Ca2MgCdN2I2 in Cmm2 by DFT-PBEsol => Ca–neighbour distance averaged over the 2 closest atoms 2.292 Å